DFT results

## CoNiSi4 in R-3m, -1% biaxial strain in the (10-10) plane
GFN1-xTB (tight binding) results
strain energy E_s: 1.355 meV atom⁻¹
mean biaxial stress (tension positive): -1.555 GPa

## Cu2HgSnSe4 in I-4, -2% biaxial strain in the (001) plane
PBE results
strain energy E_s: 3.878 meV atom⁻¹
mean biaxial stress (tension positive): -1.183 GPa

## ordered Sn0.375Si0.125Ge0.5 in Cm, -0.5% biaxial strain in the (001) plane
WC results
strain energy E_s: 0.435 meV atom⁻¹
mean biaxial stress (tension positive): -0.516 GPa

## Mg3SbBi in P3m1, +0.8% biaxial strain in the (0001) plane
PBE results
strain energy E_s: 1.037 meV atom⁻¹
mean biaxial stress (tension positive): 0.703 GPa

## TiTaCo2Al8 in Imm2, +2% biaxial strain in the (001) plane
PET-OMat-S (machine-learned potential) results
strain energy E_s: 8.195 meV atom⁻¹
mean biaxial stress (tension positive): 4.204 GPa

## BaPbZr2O6 in Pmm2, -1.2% uniaxial strain along [100]
PET-OMat-S (machine-learned potential) results
strain energy E_s: 1.428 meV atom⁻¹
uniaxial stress (+ tensile, − compressive): -2.446 GPa

## Ru2Co2Zn2SiGe in P-4m2, +2.25% shear strain between [100] and [001]
PBEsol results
strain energy E_s: 1.751 meV atom⁻¹
tangential stress: 2.133 GPa

## Cd5S2SeTe2 in R3m, -1% biaxial strain in the (0001) plane
Stillinger-Weber (force field) results
strain energy E_s: 1.641 meV atom⁻¹
mean biaxial stress (tension positive): -0.941 GPa

## In2GeGa2Te5 in R3m, -1.5% biaxial strain in the (0001) plane, other dimensions held
PBEsol results
remark: doubtful
strain energy E_s: 4.473 meV atom⁻¹

## RuPdSi4 in R-3m, -1% biaxial strain in the (0001) plane
MACE-MPA-0 (machine-learned potential) results
remark: doubtful: it relaxed to a cell whose proportions differ from the given one's by over 8%
strain energy E_s: 1.049 meV atom⁻¹
mean biaxial stress (tension positive): -0.850 GPa

## AlB5N6 in P3m1, -2% uniaxial strain along [1-100]
GFN1-xTB (tight binding) results
strain energy E_s: 5.416 meV atom⁻¹
uniaxial stress (+ tensile, − compressive): -12.96 GPa

## Zn2Sc3AlO8 in R-3m, +2% biaxial strain in the (0001) plane
PET-MAD-S 1.6 (machine-learned potential) results
strain energy E_s: 9.342 meV atom⁻¹
mean biaxial stress (tension positive): 6.454 GPa

## Co3NiSi8 in Pmmm, +3% uniaxial strain along [001], other dimensions held
SevenNet-l3i5 (machine-learned potential) results
strain energy E_s: 8.372 meV atom⁻¹
uniaxial stress (+ tensile, − compressive): 6.726 GPa

## Ti3GeO8 in Cm, +1.5% biaxial strain in the (100) plane
PET-OMat-S+D3(BJ) (machine-learned potential) results
strain energy E_s: 4.506 meV atom⁻¹
mean biaxial stress (tension positive): 4.173 GPa

## Y2Sc5InN8 in Cmmm, +2.25% shear strain between [010] and [001]
r²SCAN results
strain energy E_s: 2.889 meV atom⁻¹
tangential stress: 3.294 GPa

## tiemannite (mercury selenide), +1.2% biaxial strain in the (111) plane
PBEsol results
strain energy E_s: 2.034 meV atom⁻¹
mean biaxial stress (tension positive): 1.000 GPa